DFT results

* EtOH adsorbed on GaN(0001), with three F for every four top Ga atoms, adsorbed without dissociation, 0.95/nm²: r²SCAN+rVV10 (remark: the slab has an unscreened polarization field; a bond of the surface opens) min. d(O–Ga), adsorbate O to surface Ga 1.91 Å, shortest H···F hydrogen-bond distance (adsorbate O-H donor) 1.62 Å, largest adsorption-induced change in C-O bond length 0.053 Å, largest adsorption-induced change in O-H bond length 0.034 Å, largest adsorption-induced change in C-H bond length -0.014 Å